Simulation summary

Al$_4$Sc$_2$Ba$_6$O$_{15}$ (space group P2/c), La$_\text{Ba}$ defect, 4g (0.5, 0.25, 0.58) by r²SCAN with HSE06 band edges => zero-phonon energy for hole capture at a centre of charge 0 4.83 eV, lattice relaxation energy for hole capture by the 0 charge state 1.18 eV, average phonon energy for hole capture in charge state 0 62 meV, lower bound on the HR factor for hole capture at charge 0 18.9, classical nonradiative hole-trapping barrier (defect charge 0 before capture) 2.83 eV, emission peak energy for radiative hole capture in charge state 0 3.65 eV
Cs$_2$GeSe$_3$(20-1) surface (space group C2/m), Cs-terminated, with Se beneath, from the bulk band edges by r²SCAN+rVV10 => IP 3.45 eV
Lu$_4$Ba$_3$O$_9$ (space group R32), La$_\text{Ba}$ defect, Wyckoff position 3a (0, 0, 0) by r²SCAN with HSE06 band edges (remark: The perfect crystal gains by a distortion that a defect or a carrier set off in another calculation, so it is probably unstable at 0 K, and these numbers are for the undistorted form) => number of unpaired electrons per defect of charge +1 0.00, number of unpaired electrons per defect of charge 0 1
Y2Co3Ni (space group R-3m), (0001) surface, ending in Ni over Y by r²SCAN => work function Φ 3.40 eV
wolframite TaInO$_4$, V$_\text{O}$ defect, 4g (0.24, 0.12, 0.6) by HSE06 (remark: further charges may be stable) => trap level E$_t$ − E$_v$ (2+/0) 3.33 eV, trap depth E$_c$ − E$_t$ (2+/0) 1.97 eV, trap level E$_t$ − E$_v$ (0/-) 4.81 eV, trap depth E$_c$ − E$_t$ (0/-) 0.48 eV, trap level E$_t$ − E$_v$ (-/2-) 5.00 eV, trap depth E$_c$ − E$_t$ (-/2-) 0.30 eV
La5Ru3Al2 (space group I213), dilute Si solute by r²SCAN (remark: it replaces Al) => solution enthalpy at the solid solubility limit 0.17 eV, ΔV on adding the solute -4.2 Å³ per solute atom
SiC (space group P6$_3$mc), interstitial O diffusion, 4H, q=0 by r²SCAN => barrier to migration along the (0 0 1) plane 2.87 eV, 3D migration energy E$_m$ (upper bound) 2.98 eV
cubic GaAs, Si$_\text{Ga}$–H$_\text{i}$ center by HSE06 (remark: shallow levels aren't counted) => highest stable charge state 2 e, most negative stable charge state 0 e
scheelite HfGeO$_4$, Ge$_\text{Hf}$ defect by r²SCAN with HSE06 band edges (remark: further charges may be stable) => luminescence band width at room temperature for capture of a hole by the defect with charge -2 0.66 eV
C$_{14}$H$_{10}$Li$_2$O$_6$(10-3) surface (space group P2$_1$/c), terminated by H (out of C$_2$H$_2$O), with H (out of C$_2$H$_2$), C (out of C$_2$H$_2$O$_4$), half a plane of C$_2$H$_2$, C, O (out of C$_2$H$_2$O), LiC, C$_2$H$_2$ (out of C$_2$H$_2$O), C$_4$H$_4$O$_4$ (out of C$_6$H$_6$O$_4$), C, C$_2$HO (out of C$_2$H$_2$O) and LiC beneath by r²SCAN+rVV10 => surface energy 0.23 J/m2
Ni$_3$SnP$_4$O$_{16}$(10-1) surface (space group Pm), terminated by half a plane of O, with 2 O and O beneath, from the bulk band edges by r²SCAN => EA 6.45 eV
Mg$_9$LaSr$_2$(0001) surface (space group R-3m), terminated by half a plane of Mg, with Sr beneath by r²SCAN => work function Φ 2.69 eV
ZrHfO$_4$ (space group Pc), Al$_\text{Zr}$–Ga$_\text{Hf}$ center, atomically ordered alloy by HSE06 => μ$_{spin}$(q = -2) 0 μ_B
Rb2Bi2(SeO3)3F2 (space group Cm), F vacancy by HSE06 (remark: further charges may be stable) => trap level E$_t$ − E$_v$ (+/-) 2.92 eV, trap depth E$_c$ − E$_t$ (+/-) 1.61 eV
La2ZnTiO6 (space group P21/c), (10-1) surface, ending in O over O and O, from the bulk band edges by HSE06 => IP 6.60 eV
NaAg2 (space group Fd-3m), (110) surface, ending in half a plane of Ag over NaAg by r²SCAN => work function Φ 3.51 eV